Simulation summary

Formula & System & Method & Remark & Result \\
\hline
bare W(110) & surface W atom (bonded to H and 10 W; level with the adsorbate-free surface's top heavy atom) beside intact adsorbed ZnEt2, coverage 0.88 per nm² & r2SCAN on r2SCAN+rVV10 geometries & at best metastable, as a reacted form is lower & ground-state QTAIM charge of W 0.03 e; Bader charge on core-ionised W, counting the hole's positive charge -0.54 e \\
W on Ti's site in amorphous Ru50Ti50 & mean over sites & DFT-r2SCAN & a learned potential made the glass & W Bader charge 0.37 e; volume of the Bader basin of W 15.8 Å^3; m_W 0 Bohr magnetons; distance from W to its nearest neighbor 2.50 angstrom \\
clean monoclinic HfO₂(1̄11) surface & W atom (in F5W; bonded to 5 F, and to 2 O of the surface) of the adsorbed product of the step WF6 → WF5* + F*, adsorbed at an areal density of 0.76/nm² & r2SCAN on r2SCAN+rVV10 geometries & the product may have lower forms & ground-state QTAIM charge of W 3.26 e \\